* intermediate of the gas-phase silylation Rh(Me-amd)(CO)2 + Si2H6 → Rh(SiH3)(CO)2 + SiH3N(C(CH3)(NCH3))(CH3), singlet, whose only reacting bonds are the old Rh-N and the new Rh-Si; Me-amd: N,N'-dimethylacetamidinate: ωB97X-D3(BJ) distance between the Rh and N atoms whose bond is broken in the reaction 2.08 Å, Mayer bond order for the rhodium–nitrogen bond that undergoes cleavage in the reaction 0.90, scissile Si–Si bond distance 3.06 Å, Mayer bond order of the Si-Si bond cleaved in the reaction 0.10, d(Rh–Si) for the bond formed by the reaction 2.34 Å, Rh-Si Mayer bond order (bond formed by the reaction) 0.87